low-density amorphous InGaZnO4 (mass density 4.75 g/cm³) containing an H_i defect, S7 (168-atom structural model); DD-PBE0 + transition-state theory with r2SCAN prefactors (remark: a learned potential made the glass; the activation energy is too high, to judge by measurements); log10(D [cm²/s]) (q = +1, T = 100 °C): -19.9; log10(D [cm²/s]) (q = +1, T = 200 °C): -16.1; log10(D [cm²/s]) (q = +1, T = 300 °C): -13.7; log10(D [cm²/s]) (q = +1, T = 400 °C): -11.9
interstitial H in amorphous Ga-Zn-O with an Ga/Zn atomic ratio of 5/1, S6 (174-atom structural model); HISS + transition-state theory with r2SCAN prefactors (remark: a learned potential made the glass; the activation energy is too high, to judge by measurements); log10(D [cm²/s]) (q = +1, T = 100 °C): -26.6; log10(D [cm²/s]) (q = +1, T = 200 °C): -21.2; log10(D [cm²/s]) (q = +1, T = 300 °C): -17.6; log10(D [cm²/s]) (q = +1, T = 400 °C): -15.0